Simulation summary

Formula & Space group & System & Functional & Result \\
\hline
Ba2MgB2O6 & R-3m, #166 & - & WC & electron effective mass m* 0.50 m_0 \\
ordered Nb3In0.25Al0.75 & Pmmm, #47 & -0.75% uniaxial strain along [010] & DFT-PBEsol & N(E) within ~0.4 eV of EF 1.208 states/eV per atom; strain energy 0.756 meV/atom; tension-positive uniaxial stress -1.393 GPa \\
W3VSe8 & P-6m2 & - & r2SCAN+rVV10 & largest local spin magnetic moment μ_spin 1.110 Bohr magnetons \\
UBi2O6 & P-3m1, #164 & - & r2SCAN+D4 & direction-averaged optical dielectric constant 7.035; mean long-wavelength refractive index 2.652; linear birefringence (e-ray index minus o-ray index) -0.035 \\